{"formula": "clean C54 TiSi2(001) surface", "case": "surface Ti atom (bonded to 7 Si, and to O of the adsorbate; 0.1 Å above the adsorbate-free surface's top heavy atom) beside intact adsorbed SiMe3(OMe), surface coverage 0.64 nm⁻²", "xc": "PBEsol ΔSCF on r2SCAN+rVV10 geometries", "remark": "its lab check passed, but had no case like this; the thin slab distorts; the surface is metastable, as it has a lower form; its calibration, in a metal, may not carry over; at best metastable, as a reacted form is lower; a bond of the surface opens", "core-level Ti 2p3/2 binding energy (from the Fermi level, calibrated to one measured line) [eV]": 454.05}
{"formula": "bare (101) surface of anatase TiO2", "case": "surface Ti atom (bonded to 5 O, and to N of the adsorbate; 0.4 Å below the adsorbate-free surface's top heavy atom) beside the adsorbed product of the step SiH3* → SiH2* + H* (earlier: SiH3(NiPr2) dissociates at its bond to NiPr2), surface coverage 0.86 nm⁻²", "xc": "HSE06 ΔSCF on r2SCAN+rVV10 geometries", "remark": "its lab check passed, but had no case like this; its calibration, in a metal, may not carry over; the product may have lower forms; less sure for a transition metal in a compound", "core-level Ti 2p3/2 binding energy (from the vacuum level of the adsorbate-free surface, calibrated to one measured line) [eV]": 462.80}